Simulation summary

According to HSE06 on r2SCAN geometries, an O atom (bonded to 4 Zn; 3.10 Å from the defect) at two interstitial H from a split H2 (charge 0; as one H on metal and a hydroxyl; the metals nearest to either H are Zn at 1.6 Å, Zn at 1.7 Å, Zn at 2.5 Å, Zn at 2.5 Å and In at 2.7 Å) in a-InZnO (In:Zn = 1:3) (remark: such values missed their lab check; a learned potential made the glass; includes a lasting rearrangement of the glass) has a C_Q(¹⁷O) of 1.78 MHz.

At the r2SCAN on r2SCAN+rVV10 geometries level, a C atom (in C9H17N2Zr; bonded to 3 H and N; C-N 1.45 Å; one of 2 alike) of the adsorbed product of the step O-H* + ZrCp(NMe2)3 → O-Zr(C5H5)(NMe2)2* + HNMe2 on hydroxylated monoclinic ZrO2 (001) facet with 7.5 μ-OH groups per nm² (adsorption density 0.93 nm⁻²) (remark: the product may have lower forms) shows a Bader effective charge of carbon in the ground state of 0.37 e, a net Bader charge of the core-ionized carbon atom, core-hole charge included of -0.79 e and an adsorbate Bader electron gain in the core-hole state (overstates charge transfer) of 0.13.

According to r2SCAN-D4//ωB97X-D3(BJ), the vapor-phase conversion of In(CH3)3 and BBr3 into In(CH3)2Br and BBr2CH3 by exchange of ligands (remark: not checked against measurements) has a ΔH_r(T = 298 K) of -133.9 kJ mol⁻¹.

According to r2SCAN, Ge migration by the vacancy mechanism in ZrC in Fm-3m (on C's site, paired with a vacancy of C) (remark: this method missed its lab check) has an activation energy of diffusion at a fixed vacancy concentration of 2.92 eV.

According to r2SCAN ΔSCF on r2SCAN+rVV10 geometries, a surface O atom (bonded to Hf, and to Hf of the adsorbate; level with the adsorbate-free surface's top heavy atom) beside the adsorbed product of the step O-Hf(C5H5)(NMe2)2* + H2O → O-Hf(C5H5)(NMe2)(OH)* + HNMe2 (earlier: HfCp(NMe2)3 binds at O-H and loses NMe2 as HNMe2) on a-HfO2 (6.7 OH/nm²) (adsorption density 0.84 nm⁻²) (remark: its lab check passed, but had no case like this; one small patch, and a learned potential made the glass; the product may have lower forms) has an O 1s BE (vs. E_vac of the adsorbate-free surface, one-point calibration to experiment) of 534.13 eV, an oxygen 1s core-electron binding energy shift (ΔCEBE) from the same level in the substrate of -0.22 eV, an initial-state component of the O 1s binding energy shift with respect to the substrate line of -0.36 eV and an O 1s final-state shift vs. the substrate line of 0.14 eV.

At the r2SCAN level, Ge on Al's site next to Y on Al's site in alpha-Al2O3 in R-3c (charge +1) (remark: such values missed their lab check) shows a ΔE_B(O 1s) relative to the perfect crystal (initial state, mean of 3 atoms 1.5 Å from the defect centre) of 0.74 eV, a ΔE_B(O 1s) relative to the perfect crystal (initial state, mean of 3 atoms 2.8 Å from the defect centre) of 0.07 eV, a ΔE_B(O 1s) relative to the perfect crystal (initial state, mean of 3 atoms 2.9 Å from the defect centre) of 1.02 eV and a ΔE_B(O 1s) relative to the perfect crystal (initial state, mean of 2 atoms 4.3 Å from the defect centre) of 0.50 eV.

According to PBE0-D3(BJ)/SMD//B3LYP-D4, the aqueous cleavage of the Hf-O bond of Hf(OH)3-OHf(OH)3 (a cluster model of HfO2) by F⁻ (4 further explicit waters, etchant at 1 mol/L, a path on which the metal first binds the new group) (remark: this method missed its lab check; the change with temperature is unreliable; the metal has fewer neighbors than in many solids, so may react far more easily than its film; the metal may hold too few waters; ωB97M-V's barriers on metals are below measured ones; forms with a further bridge, which can be much lower, were left out) has a lg(k/s⁻¹) per bond from Eyring theory at 80 °C and c(etchant) = 1 mol/L of 4.3.

At the BEEF-vdW on rescaled rev-vdW-DF2 geometries level, Ta in place of one Si atom 5.6 Å below the Si-terminated ZrSi2(021) surface (axes c < a < b, Ta relaxes off the site) (remark: the same calculation in rev-vdW-DF2 missed its lab check on pure metals) shows a substitution energy of Ta for Si relative to bulk Ta and bulk Si of 1.90 eV.

According to r2SCAN+rVV10//rev-vdW-DF2, the reaction SiCH3* + H* → CH4* + Si* on W(110) (remark: not checked against measurements) has an energy change of the surface reaction, each species adsorbed on its own of 1.07 eV.

According to ωB97X-D3(BJ), gaseous triplet Cu(SiH2Cl)Cl2 (remark: a species has a lower, rearranged form; a species is a high-lying triplet, not what would really form) has a dipole moment of 1.87 D.

At the harmonic transition-state theory on optB88-vdW//rev-vdW-DF2 level, the reaction SiH3N(CH3)2* → N(CH3)2* + SiH3* on Si-terminated MnP-type RhSi(011) (axes b < a < c) precovered with 3.8 CH2CHCH2 per nm² (1.58 nm² surface supercell) (remark: the same calculation in rev-vdW-DF2 missed its lab check on clean surfaces' barriers; the layer has a lower arrangement that the search missed; the layer rearranges into a higher form than its reference, and a lower one may exist; any barrier to entering the layer is left out; only an estimate, as no saddle converged; may be too fast, as any rise to the separated fragments isn't counted) shows a log10 of the reactive uptake coefficient at 300 °C, excluding site blocking by the layer of -1.6.

At the ωB97X-D3(BJ) level, the transition state of the gas-phase reaction Si(CH3)3(OCH3) + SiCl(OSiH3)3 → SiCl(CH3)3 + Si(OCH3)(OSiH3)3 (singlet path; second reactant: a molecular model of a chloride; surface modeled: silica) shows a length of the breaking Si–O bond of 2.00 Å, a Mayer bond order of the scissile silicon–oxygen bond of 0.46, a length of the breaking Si–Cl bond of 3.10 Å, a Mayer bond order of the scissile silicon–chlorine bond of 0.11, a distance between the Si and Cl atoms of the bond being made of 2.37 Å and a Mayer's bond order for the nascent silicon-chlorine bond of 0.72.

At the r2SCAN+rVV10 level, a Cl atom (in AlCl2; bonded to Al; accepting an H bond from O; one of 2 alike) of the adsorbed product of the step O-H* + AlCl3 → O-AlCl2* + HCl on hydroxylated (001) face of anatase-phase TiO2 bearing 4.7 terminal OH groups per square nanometer (adsorption density 0.78 nm⁻²) (remark: the real surface's full reconstruction is left out; the product may have lower forms) shows a d_Cl-Al of 2.13 Å, a H-bond distance as acceptor, measured to the H on the donor O of 2.29 Å and a height z (z = 0 at the top heavy atom of the adsorbate-free surface) of 2.3 Å.

At the rev-vdW-DF2 level, an ordered monolayer of the carboxylic acid C13H26O2 (R-COOH → RCOO* + ½ H2, R = dodecyl) on bare WC(0001), ending in W (molecular coverage 5.47 nm⁻², 2 per periodic cell) (remark: a carboxylate has bent over, and binds through its carbon too) shows a number of gauche defects in the tails of 0 per cell, an average number of bonds between adsorbate and surface, N_b of 3.5 per molecule, a mean d(O_mol–W_surf) of 2.05 Å and a mean d(C_mol–W_surf) of 2.50 Å.

According to r2SCAN molecular dynamics, a primary knock-on selenium atom in WSe2 (tungsten diselenide) (2H polytype, bonded to 3 W, 150-atom supercell at 0 K, r2SCAN+rVV10 lattice, recoil along [0.7 0.3 -1 0.48], 31° off a bond direction, passing 0.9 Å from the Se atom 4.6 Å ahead) (remark: not checked against measurements) has an E_stored (relaxed defects, E_PKA = 67.5 eV) of 6.84 eV and an E_stored (relaxed defects, E_PKA = 74 eV) of 6.88 eV.

According to r2SCAN on r2SCAN+rVV10 geometries, a surface O atom (bonded to Ga, and to Ta of the adsorbate; 0.6 Å above the adsorbate-free surface's top heavy atom) beside the adsorbed product of the step O-H* + O-Ta(NtBu)(NEt2)2* → (O)2Ta(NtBu)(NEt2)* + HNEt2 (earlier: Ta(NtBu)(NEt2)3 binds at O-H and loses NEt2 as HNEt2) on a-InGaZnO4 (6.9 OH/nm²) (adsorption density 0.86 nm⁻²) (remark: one small patch, and a learned potential made the glass; the surface is metastable, as it has a lower form; the product may have lower forms) has a Bader effective charge of oxygen in the ground state of -1.20 e and a net Bader charge of the core-ionized oxygen atom, core-hole charge included of -0.73 e.